DFT results

Sr4Ni4Sn7Si in Cm, monoclinic by HSE06 → enthalpy of formation -0.5 eV per atom
Pd3Cu3Au2 in Cmmm by r²SCAN → enthalpy of formation -0.1 eV per atom
(110)-oriented Ti8Ta surface in I4/mmm, tetragonal, thickness t = 18.4 Å by HSE06 → electronic density of states near the Fermi level (within about 0.2 eV) 1.279 states/eV per atom
Fe4Ni3 in P-1, triclinic, neutral missing Fe atom (v_Fe) (site 1 of 5), 28-atom supercell, Fe-rich conditions by r2SCAN+rVV10 (remark: doubtful: it includes the strain energy of another functional's geometry) → formation enthalpy 1.7 eV
magnesium acetylide in P42/mnm, tetragonal, S dopant on a Mg site (S_Mg), sublattice concentration 1/16 by GW (G₀W₀@r2SCAN) → calculated largest gap near E_F 3.329 eV, calculated E_gap (HOMO-LUMO) 3.329 eV
Hg4Ag2Pd3 in Fmm2, orthorhombic by PBEsol → average volume per atom 18 Å^3/atom
PtPdAgAl in P4mm, tetragonal, neutral Pd-on-Al antisite (Pd_Al), 32-atom simulation cell by r²SCAN (remark: doubtful: the result may have an error that comes from the set-up or the analysis) → mean outward relaxation of the nearest neighbours around the defect 0.035 Å
PdPtGe in P63mc, hexagonal by HSE03 → electronic density of states near the Fermi level (within about 0.2 eV) 0.260 states/eV per atom